We ran HSE06 hybrid DFT on Fe on Si's site in 4H-SiC (space group P63mc) (4H polytype, charge 0, spin 2, on the hexagonal site of Si, about Cs symmetry) and found that its net spin on all the C atoms is 0.12 electrons, its net spin on all the Fe atoms is 3.65 electrons and its net spin on all the Si atoms is 0.23 electrons.
We ran DD-PBE0 on HSE06 geometries on C on O's site next to P on Si's site in alpha-quartz SiO2 (space group P3221) (charge +1, spin 1, about C1 symmetry) and found that its net spin on all the C atoms is 1.71 electrons, its net spin on all the O atoms is 0.21 electrons, its net spin on all the P atoms is 0.06 electrons and its net spin on all the Si atoms is 0.02 electrons.
When a carbon atom occupying a silicon lattice site paired with a carbon atom occupying a nitrogen lattice site in β-trisilicon tetranitride (charge 0, spin 1/2, on the N site with 3 Si at a mean 1.73 Å, about Cs symmetry) is calculated with PBEsol on HSE06 geometries, the net spin on all the C atoms is 0.68 electrons, the net spin on all the N atoms is 0.27 electrons and the net spin on all the Si atoms is 0.06 electrons.
We ran PBEsol on HSE06 geometries on a carbon atom occupying an oxygen lattice site in hafnium(IV) oxide (space group Pca21, orthorhombic) (charge +1, spin 1/2, on the O site with 4 Hf at a mean 2.18 Å, about C1 symmetry) (remark: the electron may be partly the host's own) and found that its net spin on all the C atoms is 0.59 electrons, its net spin on all the Hf atoms is 0.13 electrons and its net spin on all the O atoms is 0.29 electrons.